Formula	Space group	System	Theory	Remark	Result
Ru	No. 194	decohesion at a (0001) layer of yttrium atoms substituting for ruthenium, 3.95 Y atoms/nm² (1 per 4 primitive surface cells), charge-neutral supercell, cleaved between atomic layers 2.13 Å apart	RPBE on rescaled r2SCAN geometries	not checked against measurements	relaxed work of separation (both faces together) 3.30 J/m²
C1 Ti1	No. 225	brittle cleavage parallel to the (211) crystallographic plane, cut through a single atomic layer, its atoms shared between the two halves, giving one C-terminated and one Ti-terminated face	r2SCAN+rVV10 on r2SCAN geometries	not checked against measurements; may depend on the slab's thickness; r2SCAN probably overstates the clean faces' magnetism; the clean faces are a reconstruction, which may need heat to form	relaxed work of separation (both faces together, in the 1×1 cell) 7.07 J/m²
Rh	No. 225	decohesion at a (111) layer of iron atoms substituting for rhodium, 4.0 Fe atoms/nm² (1 per 4 primitive surface cells), charge-neutral supercell, cleaved between atomic layers 2.19 Å apart	r2SCAN+rVV10 on r2SCAN geometries	not checked against measurements; r2SCAN probably overstates the clean faces' magnetism	relaxed work of separation (both faces together) 5.30 J/m²
Cu	No. 225	decohesion at a (111) layer of tin atoms substituting for copper, 18.09 Sn atoms/nm² (1 per primitive in-plane cell), charge-neutral supercell, cleaved between atomic layers 2.06 Å apart	r2SCAN+rVV10 on r2SCAN geometries	not checked against measurements	relaxed work of separation (both faces together) 1.80 J/m²
P	No. 64	brittle cleavage parallel to the (001) crystallographic plane, black-phosphorus-type structure, axes a < c < b, with a stepped cut in a cell of 3.30 × 10.68 Å	r2SCAN+rVV10	not checked against measurements	relaxed work of separation (both faces together, for the lowest structure found in r2SCAN+rVV10) 0.983 J/m²
Ir	No. 225	decohesion at a (111) layer of indium atoms substituting for iridium, 3.91 In atoms/nm² (1 per 4 primitive surface cells), charge-neutral supercell, cleaved between atomic layers 2.22 Å apart	RPBE on rescaled r2SCAN geometries	not checked against measurements	relaxed work of separation (both faces together) 3.20 J/m²
Pt3 Ti1	No. 221	brittle cleavage parallel to the (100) crystallographic plane, L1₂, split between a mixed Pt+Ti plane and a pure Pt plane 1.96 Å apart	r2SCAN	not checked against measurements	relaxed work of separation (both faces together, in the 1×1 cell) 4.66 J/m²; rigid work of separation (both faces together, unrelaxed) 4.94 J/m²; peak traction (in rigid separation) 34.8 GPa; opening at the peak traction 0.6 Å; rigid work of separation per broken bond 0.59 eV
HfSi2	Cmcm	cleavage on the (110) plane, C49 structure, axes c < a < b, cut between atomic planes 0.70 Å apart, with Si outermost on both sides, reconstructed in a cell of 3.64 × 15.05 Å	RPBE on rescaled r2SCAN geometries	not checked against measurements; may be of another magnetic state; may depend on the slab's thickness; the slab may have begun to change phase, so it may depend on the thickness	relaxed work of separation (both faces together, for the lowest structure found in r2SCAN) 3.09 J/m²
Al3 V1	No. 139	brittle cleavage parallel to the (110) crystallographic plane, D0₂₂-type, 1.32 Å plane spacing at the cut, a pure-Al and a mixed V-Al fracture face	PBEsol on rescaled r2SCAN geometries	not checked against measurements	relaxed work of separation (both faces together, in the 1×1 cell) 4.18 J/m²; rigid work of separation (both faces together, unrelaxed) 4.37 J/m²; peak traction (in rigid separation, estimated at r2SCAN's peak opening) 28.3 GPa
Rh2 Si1	No. 62	brittle cleavage parallel to the (001) crystallographic plane, Co2Si-type, b < a < c, cleaved between atomic layers 0.80 Å apart, both faces Rh-terminated	r2SCAN	not checked against measurements; r2SCAN probably overstates the clean faces' magnetism	relaxed work of separation (both faces together, in the 1×1 cell) 4.51 J/m²; rigid work of separation (both faces together, unrelaxed) 4.76 J/m²; peak traction (in rigid separation) 29.0 GPa; opening at the peak traction 0.52 Å; rigid work of separation per broken bond 0.45 eV
Be1 O1	No. 186	brittle cleavage parallel to the (0001) crystallographic plane, wz, stepped separation surface, lateral cell 5.39 Å by 5.39 Å, 60° between the in-plane vectors	PBEsol on rescaled r2SCAN geometries	not checked against measurements; may depend on the slab's thickness	relaxed work of separation (both faces together, for the lowest structure found in r2SCAN) 4.29 J/m²
Si	No. 194	brittle cleavage parallel to the (10-10) crystallographic plane, hex-diamond structure, cleavage through the 2.21 Å gap between atomic planes	r2SCAN	not checked against measurements	relaxed work of separation (both faces together, in the 1×1 cell) 2.66 J/m²; rigid work of separation (both faces together, unrelaxed) 3.09 J/m²; peak traction (in rigid separation) 23.5 GPa; opening at the peak traction 0.6 Å; rigid work of separation per broken bond 2.34 eV